DFT results

* Ga<sub>3</sub>Sr<sub>2</sub> [C2/c], Ge on the Ga site (Ge<sub>Ga</sub>) (site 3 of 3), 1 in 18: r2SCAN+D3(BJ) density of states within about 0.4 eV of the Fermi energy 0.491 states/eV per atom
* Ti<sub>3</sub>B<sub>2</sub> [P4/mbm], neutral Ti vacancy (V<sub>Ti</sub>) (12-fold site), 30-atom cell: r2SCAN+rVV10 density of states within about 0.4 eV of the Fermi energy 0.812 states/eV per atom